DFT results

* 1L-MoSi2N4/1L-BiClTe: r2SCAN+rVV10 interlayer binding energy per unit area 14.5 meV Å⁻², d_interlayer 3.55 Å, interface dipole Δ -0.113 eV
* Be3ZnTe4 (P-43m): r²SCAN volume per atom 24.1 Å³/atom
* film of β-W(110) on C15 MgCu2(100), coincidence cell 3: r2SCAN+rVV10 work of separation 3.90 J m-2, closest atomic contact across the interface 2.45 Å, contact potential difference 0.636 eV
* Fm-3m Ag(100) on Fd-3m Ge(100): r2SCAN+rVV10 with HSE06 band edges (remark: this method failed a lab check: a barrier's change between two metals on one substrate) Schottky barrier height for electrons 0.635 eV, Schottky barrier height for holes 0.0356 eV; vs measured: Ag on Ge: Schottky barrier for electrons 0.54 eV (300 K, typical value, clean interface, zero field)
* film of fcc Rh(100) on cubic KZnF3(100): r2SCAN+rVV10 closest atomic contact across the interface 2.26 Å, interface dipole Δ -0.0641 eV
* cubic NdSe(100) on a rhombohedral SrNiF6(11-20) substrate: r2SCAN+rVV10 with HSE06 band edges (remark: this method failed a lab check: a barrier's change between two metals on one substrate; 4f levels left out) Schottky barrier height for electrons 0.491 eV, Schottky barrier height for holes 3.34 eV
* film of cubic CoAl(110) on cubic RuAl(110): r2SCAN+rVV10 work of separation 4.15 J m-2, closest atomic contact across the interface 2.34 Å, contact potential difference 0.172 eV
* I-42m Cu2CdSnS4(001) on Fm-3m YN(100): r2SCAN+rVV10 with HSE06 band edges valence band offset of Cu2CdSnS4 with respect to YN -0.408 eV, conduction band offset of Cu2CdSnS4 with respect to YN -0.403 eV
* Pmmn CuTe(001) on P63mc ZnO(10-10): r2SCAN+rVV10 (remark: this method failed a lab check: work of separation) work of separation 0.469 J m-2
* film of trigonal TiTe2(0001) on cubic NaF(100): r2SCAN+rVV10 (remark: this method failed a lab check: work of separation) work of separation 0.232 J m-2
* film of L-Mg2NF(001) on hexagonal WSe2(0001): r2SCAN+rVV10 work of separation 0.450 J m-2, closest atomic contact across the interface 2.83 Å, interface dipole Δ -0.224 eV
* film of cubic Co2MnSi(110) on L21 Co2MnAl(110): r2SCAN+rVV10 closest atomic contact across the interface 2.36 Å, contact potential difference -0.0481 eV